DFT results

At the r2SCAN level, Ta2Te (C2/m) shows a g(EF) of 0.42 per eV per atom. At the r2SCAN level, tetragonal BaZn2Al2 (I4/mmm, no. 139) shows a g(EF) of 0.46 per eV per atom. At the r2SCAN level, monoclinic Nb6Mo3Ru (P21/m, no. 11) shows a g(EF) of 0.58 per eV per atom. According to r2SCAN, tetragonal YZrAu4 (P4/mmm, no. 123) has a g(EF) of 0.33 per eV per atom. According to r2SCAN, tetragonal HfTi2InC (P4/mmm, no. 123) has a g(EF) of 0.52 per eV per atom. At the r2SCAN level, tetragonal NbRh (P4/mmm, no. 123) shows a g(EF) of 0.79 per eV per atom. According to r2SCAN, trigonal Am2O2Se (P-3m1, no. 164) has a g(EF) of 0.56 per eV per atom. According to r2SCAN, hexagonal SrLaIn (P63/mmc, no. 194) has a g(EF) of 0.12 per eV per atom. According to r²SCAN+rVV10, orthorhombic In2BiTe (Cmcm, no. 63) has a g(EF) of 0.27 per eV per atom. According to r2SCAN, tetragonal LaYScZn (P4mm, no. 99) has a g(EF) of 0.68 per eV per atom. At the r2SCAN level, orthorhombic Pd2Pt2Zn (Immm, no. 71) shows a g(EF) of 0.96 per eV per atom. According to r2SCAN, orthorhombic YbNiGa (Pnma, no. 62) has a g(EF) of 1.08 per eV per atom. According to r2SCAN, cubic Y12Cu6In (Im-3, no. 204) has a g(EF) of 0.43 per eV per atom. At the r2SCAN level, Ag2ZnAl (Imm2) shows a g(EF) of 0.18 per eV per atom. At the r2SCAN level, orthorhombic HfTa3Co2 (Fmm2, no. 42) shows a g(EF) of 0.83 per eV per atom. At the r2SCAN level, tetragonal Zr5Co2Cu (I4/mcm, no. 140) shows a g(EF) of 0.69 per eV per atom.